DFT results

RbHg3Te (space group P-6m2); r2SCAN meta-GGA; formation energy from the elements: -0.28 eV per atom
Be4ReN5 (space group Cc), compare: mixture; PBEsol against the same mixture; ΔE vs. competing-phase mixture (PBEsol): 65 meV/atom
FeS2O6F2 (space group C2); r2SCAN+U; formation energy from the elements: -1.69 eV per atom
Cs2NaTiF6 (space group R-3m); DFT (PBE); magnetic moment: 0.10 Bohr magnetons per atom